Calculated properties

- Sc₂CuSi₂ in C2/m, No. 12: r2SCAN density 4.21 g/cm³, energy above competing phases 21 meV/atom, cohesive energy 5.00 eV/atom, states at Fermi level 0.55 per eV per atom
- MgCdZn₂Te₄ in I-42m, No. 121: r2SCAN density 5.13 g/cm³, energy above competing phases 16 meV/atom, cohesive energy 2.53 eV/atom
- rock-salt SnTe in Fm-3m: r2SCAN+rVV10 density 6.46 g/cm³, energy above competing phases -39 meV/atom, cohesive energy 3.27 eV/atom, states at Fermi level 0.00 per eV per atom; vs measured: density 6.45 g/cm³ (cubic), cohesive energy 568 kJ/mol, or 2.94 eV per atom (heats of formation)
- MgZr₂Cd in P4mm, No. 99: r2SCAN density 6.00 g/cm³, energy above competing phases 7 meV/atom, cohesive energy 3.64 eV/atom, states at Fermi level 0.74 per eV per atom
- TbFeGe in P4/nmm, No. 129: r2SCAN density 8.27 g/cm³, energy above competing phases 99 meV/atom, states at Fermi level 0.49 per eV per atom
- MgHfN₂ in I4₁/amd, No. 141: r2SCAN+rVV10 density 8.66 g/cm³, energy above competing phases -157 meV/atom, cohesive energy 6.30 eV/atom
- CaMn₂O₄ in Pbcm, No. 57: r2SCAN+U density 4.64 g/cm³, energy above competing phases -47 meV/atom; vs measured: density 4.64 g/cm³ (marokite, measured specific gravity)
- Sc₃SbTe₂ in C2/c, No. 15: r2SCAN density 5.55 g/cm³, energy above competing phases 42 meV/atom, cohesive energy 4.45 eV/atom, states at Fermi level 0.58 per eV per atom
- CuZnGaTe₃ in Cm, No. 8: r2SCAN+rVV10 density 5.89 g/cm³, energy above competing phases 14 meV/atom, cohesive energy 3.10 eV/atom
- pyrochlore La₂Sn₂O₇: r2SCAN density 6.75 g/cm³, energy above competing phases -120 meV/atom, cohesive energy 5.90 eV/atom
- GaS₂ in P-1, No. 2: r2SCAN density 3.12 g/cm³, energy above competing phases 116 meV/atom, cohesive energy 3.48 eV/atom
- Al₂CTe in I-42d, No. 122: r2SCAN density 4.31 g/cm³, energy above competing phases 103 meV/atom, cohesive energy 4.53 eV/atom